DFT results

MgZn3Hf4N8 (C2) | DFT-r2SCAN (remark: doubtful) | directional harmonic mean hole mass ⟨1/m_h*⟩⁻¹: 1.825 m₀
C3H12GaN (No. 160), at 2 GPa | r2SCAN+D4 (remark: doubtful) | directional harmonic mean hole mass ⟨1/m_h*⟩⁻¹: 1.539 m₀
Pb2CdSn3S6 (No. 12) | DFT-r2SCAN | directional harmonic mean hole mass ⟨1/m_h*⟩⁻¹: 0.186 m₀
scheelite-type LuVO4 | DFT-r2SCAN | directional harmonic mean hole mass ⟨1/m_h*⟩⁻¹: 2.110 m₀
C18H4F4N4S4 (No. 2), at 1.5 GPa | rVV10 | directional harmonic mean hole mass ⟨1/m_h*⟩⁻¹: 1.546 m₀
LaZrNO2 (No. 74) | DFT-PBEsol (remark: doubtful) | directional harmonic mean hole mass ⟨1/m_h*⟩⁻¹: 0.630 m₀
ordered MoOI0.5Cl3.5 (No. 1), at 1 GPa | GLLB-SC (remark: doubtful) | directional harmonic mean hole mass ⟨1/m_h*⟩⁻¹: 2.781 m₀
MgC2 (No. 136) | rSCAN (remark: doubtful) | directional harmonic mean hole mass ⟨1/m_h*⟩⁻¹: 1.426 m₀
ordered CuGa0.5Al0.5O2 (No. 164), +1.6% biaxial strain in the (0001) plane, other dimensions held | DFT (LDA) (remark: doubtful) | directional harmonic mean hole mass ⟨1/m_h*⟩⁻¹: 1.328 m₀
C8H22N2O20 (No. 2), at 1.5 GPa | rev-vdW-DF2 (remark: doubtful: the cell's symmetry or starting geometry may have kept it from a lower structure) | directional harmonic mean hole mass ⟨1/m_h*⟩⁻¹: 3.063 m₀
Ca2BiNbO6 (C2/m), -2% uniaxial strain along [010] | DFT-PBEsol | directional harmonic mean hole mass ⟨1/m_h*⟩⁻¹: 0.530 m₀ | strain energy per atom: 2.839 meV per atom | applied uniaxial stress (σ > 0 for tension): -3.078 GPa
ordered InAl0.5Ga0.5Se3 (No. 160), +1.5% uniaxial strain along [11-20] | rev-vdW-DF2 | directional harmonic mean hole mass ⟨1/m_h*⟩⁻¹: 0.676 m₀ | strain energy per atom: 1.214 meV per atom | applied uniaxial stress (σ > 0 for tension): 1.020 GPa
C10H12O8 (P-1) | HLE16 (remark: doubtful) | directional harmonic mean hole mass ⟨1/m_h*⟩⁻¹: 9.072 m₀
MgInAlSe4 (No. 82) | DFT-PBEsol (remark: doubtful) | directional harmonic mean hole mass ⟨1/m_h*⟩⁻¹: 1.319 m₀
KLuTe2 (No. 194) | r2SCAN+SOC | directional harmonic mean hole mass ⟨1/m_h*⟩⁻¹: 0.341 m₀
MgCu2SiS4 (Pmn21) | GLLB-SC | directional harmonic mean hole mass ⟨1/m_h*⟩⁻¹: 0.885 m₀
ordered In0.2Ga0.2Al0.6Sb (No. 8), +0.8% biaxial strain in the (001) plane | DFT-r2SCAN | directional harmonic mean hole mass ⟨1/m_h*⟩⁻¹: 0.150 m₀ | strain energy per atom: 1.053 meV per atom | ⟨σ_∥⟩ (tension positive): 0.693 GPa
KYIn2Cl6 (No. 146), +3% shear strain between [1-100] and [0001] | SCAN (remark: doubtful) | directional harmonic mean hole mass ⟨1/m_h*⟩⁻¹: 4.059 m₀
C6H18Cr2N12 (No. 148) | TASK (remark: doubtful) | directional harmonic mean hole mass ⟨1/m_h*⟩⁻¹: 7.275 m₀
high-pressure orthorhombic FeP4 | TASK (remark: doubtful) | directional harmonic mean hole mass ⟨1/m_h*⟩⁻¹: 0.814 m₀
C4S6 (P21/c), at 6 GPa | r2SCAN+D4 | directional harmonic mean hole mass ⟨1/m_h*⟩⁻¹: 0.796 m₀
NaSbO3 (No. 63), -2% uniaxial strain along [010] | DFT-r2SCAN | directional harmonic mean hole mass ⟨1/m_h*⟩⁻¹: 1.391 m₀ | strain energy per atom: 4.507 meV per atom | applied uniaxial stress (σ > 0 for tension): -6.253 GPa
layered double perovskite Cs4CdBi2Cl12 | MS0 | directional harmonic mean hole mass ⟨1/m_h*⟩⁻¹: 1.299 m₀
Pb2B2SiO7 (No. 113) | DFT-PBEsol | directional harmonic mean hole mass ⟨1/m_h*⟩⁻¹: 1.857 m₀